Simulation summary

When the (11-20) surface plane of InAl2N3 (#156) (6.5 Å thick) is calculated with PBE+D3, the valence band maximum below the vacuum level is 5.26 eV. We ran PBE on Ag3NO4 (#218) and found that its ΔEf is 0.05 eV/atom. We ran PBEsol on the (010) surface plane of NbWMo (#42) (9.0 Å thick) and found that its average nearest-neighbour interatomic distance is 2.699 Å, its film thickness (nucleus to nucleus) is 6.793 Å and its min. internuclear distance is 2.668 Å. We ran r2SCAN+rVV10 on the (100) surface plane of Cu3In2AlO6 (#12) (15.2 Å thick) and found that its E_vac − E_CBM is 4.35 eV. When Pd2Co3NiO6 (C2/m) is calculated with PBE, the min. internuclear distance is 1.872 Å. We ran r²SCAN on a neutral Se vacancy defect (VSe) (site 4 of 4) in a sheet of TaMo3Se8 (36-atom host supercell, chemical potentials taken from the elemental phases) and found that its ΔEf is 2.86 eV. We ran PBE on the (11-20) surface plane of ordered Ga0.6Al0.4P (#160) (7.8 Å thick) and found that its surface formation energy is 0.80 J/m2. We ran PBE0 on a Cd-on-Al substitution (CdAl) in zincblende AlP (#216) (on 1 of 27 sublattice sites) (remark: doubtful) and found that its total spin magnetic moment of the cell is 1 Bohr magnetons. When the (100) surface plane of CoNiSi4 (#12) (18.5 Å thick) is calculated with PBE, the E_vac − EF is 4.90 eV. When CuNi11Al4 (#221) is calculated with r²SCAN, the average volume per atom is 11.1 A^3/atom. When a (0001)-oriented film of Ru (thickness ≈ 11 Å, Ir substituted for the outermost Ru) is calculated with PBE, the E_vac − EF is 5.42 eV. When ordered CsCl0.5I0.5 (#123) is calculated with PBEsol, the average volume per atom is 49.5 A^3/atom.